{"formula": "CO loss from Ir(CH2CHCH2)(CO)3* to give Ir(CH2CHCH2)(CO)2* and CO* on Ir(211) with a pre-existing adlayer of 7.7 CO per nm²", "case": "lateral cell area: 1.82 nm²", "xc": "rev-vdW-DF2", "Ir-C separation at the saddle point for the dissociating bond [Å]": 2.61, "ν_imag of the transition state (magnitude, slab frozen) [cm-1]": 49, "net Bader charge on the adsorbate in the activated complex [e]": -0.13, "ZPVE correction to the forward barrier height [eV]": -0.01}